First-principles data

the aqueous cleavage of the Si-O bond of Si(OSiH3)F2-OSiH3 (a cluster model of SiO2) by water, 2 further explicit waters, in pure water, associative path by ωB97M-V/SMD//B3LYP-D4 (remark: this method missed its lab check) → contribution of the gas-phase electronic energy to Δ‡G at T = 25 °C -11.5 kJ mol⁻¹, implicit solvation term in ΔG‡ (25 °C) 1.0 kJ mol⁻¹, ΔZPVE term in ΔG‡ (25 °C) 12.8 kJ mol⁻¹, thermal enthalpy correction to ΔG‡ (excluding ZPE) at 25 °C -8.8 kJ mol⁻¹, contribution of the entropy of activation to ΔG‡ at 25 °C (−TΔS‡) 65.5 kJ mol⁻¹
the aqueous oxidation of the Si-Ge bond of Si(GeH3)(OH)F-GeH3 (a cluster model of SiGe) by H2O2, 3 further explicit waters, etchant at 1 mol/L, multistep oxidation by ωB97M-V/SMD//B3LYP-D4 (remark: this method missed its lab check; ωB97M-V's barriers for Ge and SiGe are far above those from measured etch rates) → contribution of the gas-phase electronic energy to Δ‡G at T = 25 °C -12.5 kJ mol⁻¹, implicit solvation term in ΔG‡ (25 °C) 40.1 kJ mol⁻¹, ΔZPVE term in ΔG‡ (25 °C) 0.5 kJ mol⁻¹, thermal enthalpy correction to ΔG‡ (excluding ZPE) at 25 °C -2.2 kJ mol⁻¹, contribution of the entropy of activation to ΔG‡ at 25 °C (−TΔS‡) 58.0 kJ mol⁻¹
the aqueous cleavage of the Si-H bond of SiH2(GeH3)-H (a cluster model of SiGe) by acid hydrolysis with H3O⁺, 3 further explicit waters, etchant at 1 mol/L, direct path with no adduct by ωB97M-V/SMD//B3LYP-D4 (remark: this method missed its lab check; probably too high, as the hydronium must stay beside the bond) → contribution of the gas-phase electronic energy to Δ‡G at T = 25 °C 60.1 kJ mol⁻¹, implicit solvation term in ΔG‡ (25 °C) 18.0 kJ mol⁻¹, ΔZPVE term in ΔG‡ (25 °C) 3.8 kJ mol⁻¹, thermal enthalpy correction to ΔG‡ (excluding ZPE) at 25 °C -2.8 kJ mol⁻¹, contribution of the entropy of activation to ΔG‡ at 25 °C (−TΔS‡) 53.6 kJ mol⁻¹
breaking of the boron–oxygen bond of B(OH)F–OSi(OH)3, a molecular model of borosilicate glass, by HF together with the H3O⁺ ion in water, reactants plus 3 explicit H2O, preformed etchant complex conc. 1 M, associative mechanism by ωB97M-V/SMD//B3LYP-D4 (remark: this method missed its lab check; rough, as its top isn't a saddle) → contribution of the gas-phase electronic energy to Δ‡G at T = 25 °C 29.7 kJ mol⁻¹, implicit solvation term in ΔG‡ (25 °C) 10.4 kJ mol⁻¹, ΔZPVE term in ΔG‡ (25 °C) 0.0 kJ mol⁻¹, thermal enthalpy correction to ΔG‡ (excluding ZPE) at 25 °C -1.9 kJ mol⁻¹, contribution of the entropy of activation to ΔG‡ at 25 °C (−TΔS‡) 4.6 kJ mol⁻¹
breaking of the Hf-O bond in a cluster model of HfO2, Hf(OH)3-OHf(OH)3, on reaction with H3PO4 in the aqueous phase, 1 M etchant, 4 more waters treated explicitly, bond from the metal to the incoming group forms first by ωB97M-V/SMD//B3LYP-D4 (remark: this method missed its lab check; the metal has fewer neighbors than in many solids, so may react far more easily than its film; the metal may hold too few waters; ωB97M-V's barriers on metals are below measured ones; forms with a further bridge, which can be much lower, were left out) → contribution of the gas-phase electronic energy to Δ‡G at T = 25 °C 61.7 kJ mol⁻¹, implicit solvation term in ΔG‡ (25 °C) -3.4 kJ mol⁻¹, ΔZPVE term in ΔG‡ (25 °C) -3.5 kJ mol⁻¹, thermal enthalpy correction to ΔG‡ (excluding ZPE) at 25 °C 1.1 kJ mol⁻¹, contribution of the entropy of activation to ΔG‡ at 25 °C (−TΔS‡) -4.5 kJ mol⁻¹
breaking of the Zr-O bond in a cluster model of ZrO2, ZrF3-OZr(OH)3, on reaction with HF in the aqueous phase, 1 M etchant, 3 more waters treated explicitly, bond from the metal to the incoming group forms first by ωB97M-V/SMD//B3LYP-D4 (remark: this method missed its lab check; the metal has fewer neighbors than in many solids, so may react far more easily than its film; the metal may hold too few waters; ωB97M-V's barriers on metals are below measured ones; forms with a further bridge, which can be much lower, were left out) → contribution of the gas-phase electronic energy to Δ‡G at T = 25 °C 40.3 kJ mol⁻¹, implicit solvation term in ΔG‡ (25 °C) 31.5 kJ mol⁻¹, ΔZPVE term in ΔG‡ (25 °C) -7.8 kJ mol⁻¹, thermal enthalpy correction to ΔG‡ (excluding ZPE) at 25 °C -5.8 kJ mol⁻¹, contribution of the entropy of activation to ΔG‡ at 25 °C (−TΔS‡) 9.3 kJ mol⁻¹
Si-H oxidation at an edge Si(OH)-H site of an H-terminated Si₁₀ cluster model of Si(100), by aqueous H2O2/NH3, 3 extra waters included explicitly, relative to the preassociated etchant at 1 M, multistep oxidation path by ωB97M-V/SMD//B3LYP-D4 (remark: this method missed its lab check; probably too high, as this functional overestimates saddles with a long O-O bond) → contribution of the gas-phase electronic energy to Δ‡G at T = 25 °C 10.8 kJ mol⁻¹, implicit solvation term in ΔG‡ (25 °C) 3.4 kJ mol⁻¹, ΔZPVE term in ΔG‡ (25 °C) 7.0 kJ mol⁻¹, thermal enthalpy correction to ΔG‡ (excluding ZPE) at 25 °C -1.8 kJ mol⁻¹, contribution of the entropy of activation to ΔG‡ at 25 °C (−TΔS‡) 62.8 kJ mol⁻¹
the aqueous cleavage of the Ge-H bond of GeH(SiH3)2-H (a cluster model of SiGe) by F⁻ with NH4⁺, 3 further explicit waters, etchant at 1 mol/L, its parts already together, direct path with no adduct by ωB97M-V/SMD//B3LYP-D4 (remark: this method missed its lab check; ωB97M-V's barriers for Ge and SiGe are far above those from measured etch rates) → contribution of the gas-phase electronic energy to Δ‡G at T = 25 °C 84.8 kJ mol⁻¹, implicit solvation term in ΔG‡ (25 °C) 20.3 kJ mol⁻¹, ΔZPVE term in ΔG‡ (25 °C) -5.2 kJ mol⁻¹, thermal enthalpy correction to ΔG‡ (excluding ZPE) at 25 °C 3.6 kJ mol⁻¹, contribution of the entropy of activation to ΔG‡ at 25 °C (−TΔS‡) 43.4 kJ mol⁻¹
cleavage of the Si–Ge bond by aqueous F⁻ in the SiH2(OH)-Ge(SiH3)3 cluster model of SiGe, 3 extra explicit H2O, [etchant] = 1 M, associative pathway by ωB97M-V/SMD//B3LYP-D4 (remark: this method missed its lab check; ωB97M-V's barriers for Ge and SiGe are far above those from measured etch rates) → contribution of the gas-phase electronic energy to Δ‡G at T = 25 °C -127.1 kJ mol⁻¹, implicit solvation term in ΔG‡ (25 °C) 86.0 kJ mol⁻¹, ΔZPVE term in ΔG‡ (25 °C) 13.4 kJ mol⁻¹, thermal enthalpy correction to ΔG‡ (excluding ZPE) at 25 °C -3.6 kJ mol⁻¹, contribution of the entropy of activation to ΔG‡ at 25 °C (−TΔS‡) 64.2 kJ mol⁻¹
aqueous-phase oxidation of SiH2(OH)-GeH3 at its Si-Ge bond by a peracetic acid/HF mixture (SiGe cluster model), 3 extra waters included explicitly, relative to the preassociated etchant at 1 M, multistep oxidation path by ωB97M-V/SMD//B3LYP-D4 (remark: this method missed its lab check; ωB97M-V's barriers for Ge and SiGe are far above those from measured etch rates) → contribution of the gas-phase electronic energy to Δ‡G at T = 25 °C 54.9 kJ mol⁻¹, implicit solvation term in ΔG‡ (25 °C) -34.3 kJ mol⁻¹, ΔZPVE term in ΔG‡ (25 °C) 7.5 kJ mol⁻¹, thermal enthalpy correction to ΔG‡ (excluding ZPE) at 25 °C -0.7 kJ mol⁻¹, contribution of the entropy of activation to ΔG‡ at 25 °C (−TΔS‡) 53.9 kJ mol⁻¹
aqueous-phase reaction of NH2O⁻ with the hydrogen-terminated Si10 cage that cleaves the SiHF-Si bond at an edge site representing the (100) surface, 3 extra explicit H2O, [etchant] = 1 M, associative pathway by ωB97M-V/SMD//B3LYP-D4 (remark: this method missed its lab check; another path, with a much lower barrier, may be taken instead) → contribution of the gas-phase electronic energy to Δ‡G at T = 25 °C 65.7 kJ mol⁻¹, implicit solvation term in ΔG‡ (25 °C) -6.1 kJ mol⁻¹, ΔZPVE term in ΔG‡ (25 °C) -7.4 kJ mol⁻¹, thermal enthalpy correction to ΔG‡ (excluding ZPE) at 25 °C -2.5 kJ mol⁻¹, contribution of the entropy of activation to ΔG‡ at 25 °C (−TΔS‡) 4.2 kJ mol⁻¹
In–As bond scission in In(OH)2(H2O)-AsH2, a molecular model of InAs, via acidic hydrolysis with H3O⁺ in water, reactants plus 3 explicit H2O, etchant conc. 1 M, hydrolysis route by ωB97M-V/SMD//B3LYP-D4 (remark: this method missed its lab check; the metal has fewer neighbors than in many solids, so may react far more easily than its film; the metal may hold too few waters; ωB97M-V's barriers on metals are below measured ones) → contribution of the gas-phase electronic energy to Δ‡G at T = 25 °C 158.2 kJ mol⁻¹, implicit solvation term in ΔG‡ (25 °C) -39.3 kJ mol⁻¹, thermal enthalpy correction to ΔG‡ (excluding ZPE) at 25 °C -1.0 kJ mol⁻¹, contribution of the entropy of activation to ΔG‡ at 25 °C (−TΔS‡) 1.9 kJ mol⁻¹